DFT results

- amorphous Al2O3 with 7.2 OH per 100 Å² of surface, reaction OH* + aniline → NHPh* + H2O, lateral cell area 1.11 nm², under 10 Pa of gas: transition-state theory on ωB97M-V//r2SCAN+rVV10 (remark: r2SCAN+rVV10 missed its lab check on sticking probabilities; one patch of a glass that a learned potential made; the slab has a lower form) Arrhenius activation energy at 250 °C, relative to the adsorbed state 1.62 eV, common logarithm of the forward reaction rate coefficient (per second, from the adsorbed state) at 250 °C -3.0, log10(k_−1/s⁻¹) for the reverse step at 250 °C 7.7, lg of the reactive collision probability at the surface at 250 °C -7.5
- Si(100)-(2×1), with one H on each dimer atom, band of the antisymmetric C-H stretch of CH3 bonded to Al (4 modes per cell) at the reacting site after the step Si-H* + AlMe3 → Si-AlMe2* + CH4, 1.2 nm² cell: PBEsol (remark: the product may have lower forms) intensity-weighted ⟨ν̃_harm⟩ 3025 cm^-1
- β-silicon nitride [P63/m, hexagonal], (H_i–Ti_Si) defect complex, charge 0, spin 1/2, about Cs symmetry, nucleus: Si with 4 N at 1.73 to 1.74 Å, 4.64 Å from the atom with the most spin: r2SCAN on HSE06 geometries (remark: the isotropic part lacks core polarization) isotropic hyperfine constant a(²⁹Si) -7.74 MHz, silicon-29 dipolar hyperfine coupling constant (A∥ − A_iso)/2 -0.54 MHz
- wurtzite AlN with Er on 33.3% of the cation sites, stress-free, one quasi-random Al32Er16N48 cell: PBEsol (remark: the same calculation in r2SCAN+rVV10 missed its lab check) k_t^2 15.8 %
- gas-phase reaction SnF4(NH2Me) → SnF4 + MeNH2: PBE0-D3(BJ) d(Sn-N) to the leaving ligand in the reactant 2.246 angstrom, overall Wiberg-Mayer bond order between the leaving ligand and the rest of the complex 0.40, relaxed stretching force constant of the bond being broken 117 N/m, Σq_Bader over the atoms of the leaving ligand, reactant state 0.20 e, vertical electronic dissociation energy (unrelaxed fragments) 182 kJ mol⁻¹
- gas-phase reaction MoO2Br2 + SiH3NHSiH3 → MoO(N(SiH3)2)(OH)Br2, second reactant: a molecular model of an imide bridge; surface modeled: silicon nitride: transition-state theory with Eckart tunneling on r2SCAN-D4//ωB97X-D3(BJ) (remark: not checked against measurements) log10(k_∞/cm³ molecule⁻¹ s⁻¹) at 100 °C -28.0, log10(k_∞/cm³ molecule⁻¹ s⁻¹) at 200 °C -25.5, log10(k_∞/cm³ molecule⁻¹ s⁻¹) at 300 °C -23.8, log10(k_∞/cm³ molecule⁻¹ s⁻¹) at 400 °C -22.6
- metal-insulator-metal stack (amorphous Al2O3, TiN(001) electrodes, O excess of 5.2 atoms/nm²), added O atom (bonded to 4 Ti at 1.90 to 1.91 Å; 3.2 Å into the electrode from the electrode's outer plane) at interstitial O (3.2 Å into the electrode from the electrode's outer plane) in a stack: LAK ΔSCF on r2SCAN geometries (remark: atoms' shifts narrowly missed their lab check; one small model of the interface; the stack has a lower, rebuilt form; the shift's zero is unsure by a few tenths of an eV; includes this model's interface dipole) O 1s CLS vs. the mean BE 3–5.5 Å from the metal in defect-free a-Al2O3 -0.52 eV
- a-InGaZnO4 (low density, 5.53 g/cc), O atom (bonded to 1 In, 1 Ga and 1 Zn; to 1 In, 1 Ga and 2 Zn without the defect; 2.89 Å from the defect) at interstitial H (charge +1; as a hydroxyl; nearest metals Ga at 2.5 Å, In at 2.7 Å, In at 2.7 Å, In at 2.8 Å and Zn at 3.1 Å): r2SCAN (remark: such values missed their lab check; a learned potential made the glass) NQCC C_Q for ¹⁷O 3.82 MHz, η_Q 0.12
- SF6 adsorbed on bare RuAl(110), coverage 1.00 per nm², reacted: split into SF3 (on Ru), 2 × F (on Al and Ru) and F (on Al), 3 S-F bonds opened: r2SCAN+rVV10 (remark: this method missed its lab check; other products may be lower) adsorption energy with surface reaction, referenced to the gas-phase molecule (exothermic negative) -5.84 eV
- intermediate in the gas-phase ligand-exchange reaction MoCl4 + BH3 → MoHCl3 + BH2Cl, triplet, both the breaking and the forming bonds present: ωB97X-D3(BJ) ΔS(298 K, 1 bar) relative to separated reactants -141.9 J/(mol K), molybdenum–boron interatomic distance for the additional bond joining the reactants 2.23 angstrom, order of the additional molybdenum-boron bond between the two reacting species from Mayer analysis 0.46, molybdenum–hydrogen interatomic distance for the additional bond joining the reactants 1.95 angstrom, order of the additional molybdenum-hydrogen bond between the two reacting species from Mayer analysis 0.27, net charge of the first reactant fragment from Hirshfeld population analysis 0.06 e
- gas-phase dissociative electron attachment e⁻ + GaMe2(iBu) → GaMe2⁻ + iBu: ωB97M-V//ωB97X-D3(BJ) (remark: not checked against measurements) thermochemical onset at 0 K 2.13 eV
- L12 scandium trialuminide, Hf_Sc defect: PBEsol (remark: not checked against measurements) ΔE_f at a hydrostatic volume change ΔV/V_0 = -1.5% -13 meV, ΔE_f at a hydrostatic volume change ΔV/V_0 = +1.5% 14 meV, formation energy shift under -2% in-plane biaxial strain on (001) -29 meV, formation energy shift under +2% in-plane biaxial strain on (001) 26 meV, change in defect formation energy at -1% strain under uniaxial stress along [100] -6 meV, change in defect formation energy at +1% strain under uniaxial stress along [100] 5 meV
- SiO2/Si(001) (model 2), Si atom (bonded to 1 H at 1.48 Å, 2 O at 1.64 to 1.65 Å and 1 Si at 2.45 Å; 0.9 Å into the amorphous SiO2 from the interface) in a stack: HSE06 ΔSCF (remark: atoms' shifts narrowly missed their lab check; one small model of the interface; the frozen core made Si's shifts 12% too large in test molecules; includes this model's interface dipole) Si 2p BE shift (reference: mean Si⁰ peak position inside the Si layer) 2.35 eV
- amorphous In-Ga-Zn oxide (In:Ga:Zn = 2:1:1), O atom (bonded to 2 In, 1 Ga and 1 Zn; 2.81 Å from the defect) at interstitial H (charge +1; as a hydroxyl; nearest metals In at 2.6 Å, Ga at 2.6 Å, In at 2.6 Å, Ga at 2.6 Å and In at 2.9 Å): r2SCAN (remark: not checked against measurements; a learned potential made the glass; includes a lasting rearrangement of the glass; without the cell's charged background, about 0.2 eV higher per unit of positive charge; with the core hole its sign may differ) initial-state oxygen 1s core-electron binding energy minus its mean value in the film without defects 0.23 eV, O 1s binding energy shift in the initial-state approximation, relative to the same atom without the defect -0.14 eV
- hydroxylated monoclinic ZrO2(-111), with 4.5 bridging OH per nm², reaction O-[C4H12NSi]* + Hf(NMe2)4 → O-Hf(NMe2)3* + [C4H12NSi]NMe2* (Hf(NMe2)4 = tetrakis(dimethylamido)hafnium) at a full inhibitor layer of bis(dimethylamino)dimethylsilane (bound by SiMe2(NMe2)2 + H* → SiC4H12N* + C2H7N; 2.3 per nm²), 1.33 nm² cell: optB88-vdW//r2SCAN+rVV10 (remark: not checked against measurements; from a constrained structure, not a true saddle; the reference layer relaxed to a lower form) transition-state level, with the zero of energy at the separated reactants 3.20 eV, E_a from the adsorbed state 3.97 eV
- system of one F atom and an unsupported graphene layer with one vacant C site, at the transition state for permeation: r2SCAN+rVV10 distance from the midplane of the sheet 0.22 angstrom, Bader charge on F -0.59 e, magnetic moment in the PAW sphere of F 0.03 μB, minimum F(guest)–C(sheet) distance 1.52 angstrom, maximum displacement d_max of any atom in the sheet 0.84 angstrom, ΔE_def of the membrane 1.30 eV
- gaseous InCl2(OH), name: dichloro(hydroxo)indium: PBE0-D3(BJ)//ωB97X-D3(BJ) (remark: not checked against measurements) vertical IE 11.20 eV, IE_ad 10.52 eV, vertical electron affinity 0.95 eV, electron affinity (adiabatic) 2.10 eV, VDE of the anion 3.17 eV
- the gas-phase dissociative ionization e⁻ + RhBr2 → RhBr + Br⁺ + 2 e⁻: CCSD(T)//ωB97X-D3(BJ) (remark: not checked against measurements) thermochemical onset at 0 K 14.24 eV
- gaseous NiO, name: nickel monoxide: PBE0-D3(BJ)//ωB97X-D3(BJ) (remark: the singlet is spin-contaminated, so the true gap is probably about twice this) electronic energy of the singlet state with respect to the triplet state 0.44 eV
- 3C-silicon carbide [F-43m, cubic], V_C defect, most stable configuration of each charge state: r2SCAN (remark: not checked against measurements) V_rel (q = 0) -1.8 Å3, minimum dE_f/dε over defect orientations for biaxial tensile strain in the (001) plane, charge state 0 -86 meV/%, (dE_f/dε_∥)_max over orientations, (001) biaxial strain, tension positive, q = 0 278 meV/%, strain derivative of the defect formation energy for uniaxial stress along [110] (tensile strain positive), charge state 0, minimum over defect orientations -46 meV/%, strain derivative of the defect formation energy for uniaxial stress along [110] (tensile strain positive), charge state 0, maximum over defect orientations 147 meV/%
- the gas-phase reaction [Zr(NH2)4]2 → 2 Zr(NH2)4: a collision-limit estimate on r2SCAN-D4//PBE0-D3(BJ) (remark: not checked against measurements) log10 of an upper bound on the high-pressure rate constant in s⁻¹ at 200 °C 4.6, log10 of an upper bound on the high-pressure rate constant in s⁻¹ at 300 °C 7.4, log10 of an upper bound on the high-pressure rate constant in s⁻¹ at 400 °C 9.4
- polar orthorhombic (Pca21) Hf0.5Zr0.5O2 with Y on 12.5% of the cation sites and Nb on 12.5% of the cation sites, zero stress, single Hf12Zr12Y4Nb4O64 SQS cell, homogeneous polarization switching with polar and spacer layers interchanged: HSE06 on r2SCAN+rVV10 geometries (remark: not checked against measurements; may be too low, as this method's own top may lie elsewhere; another path to the same state is lower) polarisation switching barrier 23.5 meV per formula unit
- bare TiN(100), surface Ti atom (bonded to 5 N, and to O of the adsorbate; 0.3 Å above the adsorbate-free surface's top heavy atom; one of 4 alike) beside intact adsorbed RuO4, coverage 0.86 per nm²: r2SCAN on r2SCAN+rVV10 geometries (remark: partly dissociated, with a bond stretched by over 18%) Bader effective charge of titanium in the ground state 1.98 e, Bader charge of Ti with the core hole (hole charge included) 1.64 e
- amorphous InGaO_x (In/Ga = 3/1), O atom (bonded to 3 In; 2.95 Å from the defect) at interstitial H (charge +1; as a hydroxyl; nearest metals Ga at 2.5 Å, In at 2.7 Å, Ga at 2.9 Å, Ga at 3.2 Å and In at 3.2 Å): r2SCAN (remark: such values missed their lab check; a learned potential made the glass) NQCC C_Q for ¹⁷O 3.81 MHz, η_Q 0.27
- α-cristobalite SiO2 (101) with silanol number α_OH = 4.9 nm⁻² (single silanols), O atom (in C4H15HfN2O3Si; bonded to Si and Hf; accepting an H bond from O) of the adsorbed product of the step Hf-O-H* + SiH(NMe2)3 → Hf-O-SiH(NMe2)2* + HNMe2 (earlier: HfCl4 binds at O-H and loses Cl as HCl, then H2O replaces the grafted group's Cl with OH, releasing HCl (three times)), surface concentration Γ = 0.61 nm⁻²: r2SCAN ΔSCF on r2SCAN+rVV10 geometries (remark: not checked against measurements; the product may have lower forms) ΔBE(O 1s) vs. gas-phase H2O (reference O bonded to 2 H) -3.13 eV, ΔBE_initial(O 1s) vs. O bonded to 2 H in H2O(g) -0.02 eV, final-state contribution to the O 1s core-level shift relative to O bonded to 2 H in gas-phase H2O -3.11 eV
- the reaction SiCl2F* → SiClF* + Cl* on Co/Si-terminated CoSi(100): r2SCAN+rVV10//rev-vdW-DF2 (remark: not checked against measurements; the slab's lower magnetic state isn't used) reaction energy for separately adsorbed reactants and products 0.04 eV
- an N vacancy near the interface of Si4O5N2 on Si(001), 3.4 Å into the amorphous Si4O5N2 from interface 1, at a site bonded to 3 Si: HSE06 (remark: one site in one model) M_tot (spin) for charge state -1 0.00 Bohr magnetons, R_min(Si-Si) across the vacancy (charge -1) 2.27 angstrom
- β-phase Ga2O3 (C2/m) doped on Ga sites to Ge/(Ge + Ga) = 2.5 at.% (9.5×10²⁰ Ge atoms/cm³), neutral dopant in a periodic supercell, site coordinated by 4 O, undoped r2SCAN lattice parameters, C_s site symmetry, without SOC: LAK on r2SCAN geometries (remark: the same calculation in HSE06 missed its lab check; another form is close in energy, and other methods may prefer it) E_F relative to the VB edge 4.192 eV, doping-induced increase in optical bandgap 0.950 eV, optical effective mass of electrons m*_opt 0.428 m₀, unscreened plasma energy ħω_p 1.75 eV
- pair of neutral Ta and Pt atoms in vacuum, unrestricted formalism, lowest electronic state obtained: scalar-relativistic ωB97M-V (remark: unlike r2SCAN's) difference between the numbers of majority- and minority-spin electrons at 1.4 Å 1
- bare ruthenium(0001), reaction MoCl5 → MoCl4* + Cl* at a full inhibitor layer of butanethiol (bound by BuSH → C4H9S* + ½ H2; 5.7 per nm²), A = 1.57 nm² per cell: optB88-vdW//r2SCAN+rVV10 (remark: not checked against measurements; the inhibitors move aside, over an unknown barrier) reaction energy to the adsorbed products, relative to the separated reactants -1.18 eV
- amorphous In-Ga-Zn oxide (In:Ga:Zn = 1:1:2), Zn atom (bonded to 3 O; to 4 O without the defect; 2.53 Å from the defect) at an O vacancy (charge +2; the missing O was bonded to 1 In and 3 Zn; nearest metals In at 2.1 Å, Zn at 2.3 Å, Zn at 2.5 Å, Zn at 2.8 Å and Ga at 3.4 Å): LAK on r2SCAN geometries (remark: such values missed their lab check; a learned potential made the glass) ⁶⁷Zn C_Q 51.0 MHz
- polar orthorhombic (Pca21) HfO2 with Ba on 3.12% of the cation sites and compensating vacancies on 1.56% of the O sites, film orientation (111), -2% biaxial strain, single quasi-random Hf31BaO63 supercell, lowest unconstrained path located for switching 32 formula units: r2SCAN+rVV10 volume per cation site (TS) 32.93 Å3, calculated energy band gap (at the transition state) 4.51 eV